Simulation summary

PrSi in Pnma, (211) surface / DFT-r2SCAN / WF 3.05 eV
NiTa4B in No. 125, (1 0 2) surface plane, spin-restricted / DFT-r2SCAN / WF 3.92 eV
Hf2Ga in I4/mcm, (112) surface / DFT-r2SCAN / WF 3.65 eV
BaPdBi in P-6m2, (11-22) surface / DFT-r2SCAN / WF 2.79 eV
GaIrLa2 in No. 38, (0 1 0) surface plane / DFT-r2SCAN / WF 2.93 eV
SnRh2Ho in No. 139, (2 1 3) surface plane / DFT-r2SCAN / WF 3.40 eV
MgTb2Ge2 in No. 127, (2 2 1) surface plane / DFT-PBEsol / WF 3.65 eV
full-Heusler SnPd2Sc, (2 1 1) surface plane / DFT-r2SCAN / WF 3.95 eV
A15 V3Sb, (2 1 0) surface plane / DFT-r2SCAN / WF 4.21 eV
ordered Ta0.5Nb0.5Tc in No. 225, (2 1 1) surface plane / DFT-r2SCAN / WF 3.85 eV
MoV in No. 65, (0 1 0) surface plane / DFT-r2SCAN / WF 4.74 eV
Rh3B in No. 63, (0 2 3) surface plane / DFT-r2SCAN / WF 5.15 eV
Al4Ru3Li in No. 47, (0 1 1) surface plane / DFT (LDA) / WF 3.20 eV
IrMn5 in No. 65, (1 0 1) surface plane / DFT-r2SCAN / WF 3.91 eV
NiFe5 in No. 65, (1 1 0) surface plane / DFT-r2SCAN / WF 3.81 eV
Ga2Y in No. 191, (11-20) surface plane / DFT-r2SCAN / WF 4.28 eV
InPt2SrGe in No. 129, (1 1 2) surface plane / DFT-r2SCAN / WF 3.72 eV
AuLaCaSi3 in No. 69, (1 1 1) surface plane / DFT-r2SCAN / WF 3.50 eV
TiSc4N4 in No. 166, (10-17) surface plane / DFT-r2SCAN / WF 2.82 eV
rock-salt InAs in Fm-3m, (210) surface / r2SCAN+rVV10 / WF 4.63 eV; vs measured: InAs (F-43m): work function 4.55 eV (300 K, photoelectric emission)
TaCo2B2 in C2/m, (311) surface / DFT-r2SCAN / WF 4.54 eV
Au3Ba6Sb in No. 11, (2 0 -1) surface plane / DFT-r2SCAN / WF 2.68 eV
diiron silicide in No. 164, (01-12) surface plane / DFT-r2SCAN / WF 4.70 eV
tungsten digermanide in No. 62, (1 0 2) surface plane / RPBE / WF 4.32 eV